crystal	symmetry	system	method	remark	A_iso(²⁹Si) [MHz]	A_dip(²⁹Si) (A∥ = A_iso + 2A_dip) [MHz]
4H-SiC	P63mc	B on C's site next to Cl on C's site, 4H polytype, charge -1, spin 1/2, on the hexagonal site of C and the quasi-cubic site of C, about C1 symmetry, nucleus: Si with 4 C at 1.88 to 1.90 Å and 1 Si at 2.65 Å, 2.65 Å from the atom with the most spin	hybrid DFT (HSE06)	rough, as it's sensitive to the k-mesh; the isotropic part lacks core polarization	-27.9	-1.19